First-principles data

Q: What does r²SCAN give for In replacing Al near the interface of an amorphous Al2O3 layer on amorphous In3GaZn2O8 (distance to interface 1 = 0.3 Å, in a-Al2O3, O coordination number 4) (remark: one site in one model; one charge is only metastable; the glass itself may hold the carrier; a charge may be bound only by the small cell; the same calculation in HSE06 missed its lab check)?
A: The transition level above valence band of amorphous In3GaZn2O8 (+1/0) is 0.00 eV.

Q: What does HSE give for near-interfacial F_i defect in an a-HfO2/a-In3GaZn2O8 stack (d = 0.6 Å from interface 2 into a-HfO2, bonding: 1 Hf (q = +1), 2 Hf (q = -1)) (remark: one site in one model; a metastable level; includes a wider rearrangement of the stack; involves a charge at which the stack's own anions bond to each other; not converged with the cell's size; this method missed its lab check)?
A: The transition level above valence band of amorphous In3GaZn2O8 (+1/0) is 1.61 eV, the transition level below conduction band of amorphous In3GaZn2O8 (+1/0) is 0.65 eV, the transition level above valence band of amorphous HfO2 (+1/0) is 1.57 eV and the transition level below conduction band of amorphous HfO2 (+1/0) is 3.99 eV.